First-principles data

* zincblende AlAs, arsenic–aluminum divacancy, charge -2: DFT-r2SCAN (remark: such values missed their lab check) initial-state contribution to the As 3d XPS binding-energy shift from the pristine crystal, averaged over 3 atoms 2.9 Å from the defect centre -1.44 eV, initial-state contribution to the As 3d XPS binding-energy shift from the pristine crystal, averaged over 6 atoms 4.1 Å from the defect centre -0.43 eV
* cubic BAs in F-43m, Ti on B's site, charge +1: DFT-r2SCAN (remark: such values missed their lab check) initial-state contribution to the As 3d XPS binding-energy shift from the pristine crystal, averaged over 3 atoms 2.3 Å from the defect centre 0.13 eV, As 3d binding energy shift relative to defect-free bulk in the initial-state approximation (single atom 2.8 Å from the defect centre) -0.04 eV, initial-state contribution to the As 3d XPS binding-energy shift from the pristine crystal, averaged over 3 atoms 3.2 Å from the defect centre 0.62 eV, initial-state contribution to the As 3d XPS binding-energy shift from the pristine crystal, averaged over 2 atoms 4.7 Å from the defect centre 0.44 eV
* zinc-blende GaAs in F-43m, C on As's site next to a vacancy of As, charge +2: DFT-r2SCAN (remark: such values missed their lab check; one k-point can split like atoms by about 0.3 eV) As 3d binding energy shift relative to defect-free bulk in the initial-state approximation (single atom 3.4 Å from the defect centre) 0.52 eV, initial-state contribution to the As 3d XPS binding-energy shift from the pristine crystal, averaged over 2 atoms 4.4 Å from the defect centre 0.27 eV, initial-state contribution to the As 3d XPS binding-energy shift from the pristine crystal, averaged over 4 atoms 5.2 Å from the defect centre 0.21 eV, initial-state contribution to the As 3d XPS binding-energy shift from the pristine crystal, averaged over 3 atoms 5.4 Å from the defect centre 0.60 eV, As 3d binding energy shift relative to defect-free bulk in the initial-state approximation (single atom 5.9 Å from the defect centre) 0.19 eV, As 3d binding energy shift relative to defect-free bulk in the initial-state approximation (single atom 6.1 Å from the defect centre) 0.59 eV
* CuAu-I ordered InGaAs2, interstitial H, In and Ga in alternate (001) planes (the real alloy is mostly random), charge +1: DFT-r2SCAN (remark: such values missed their lab check; one k-point can split like atoms by about 0.3 eV) As 3d binding energy shift relative to defect-free bulk in the initial-state approximation (single atom 1.5 Å from the defect centre) 0.66 eV, initial-state contribution to the As 3d XPS binding-energy shift from the pristine crystal, averaged over 2 atoms 3.2 Å from the defect centre 0.38 eV, As 3d binding energy shift relative to defect-free bulk in the initial-state approximation (single atom 3.5 Å from the defect centre) 0.34 eV, initial-state contribution to the As 3d XPS binding-energy shift from the pristine crystal, averaged over 2 atoms 4.1 Å from the defect centre 0.23 eV, initial-state contribution to the As 3d XPS binding-energy shift from the pristine crystal, averaged over 2 atoms 4.3 Å from the defect centre 0.24 eV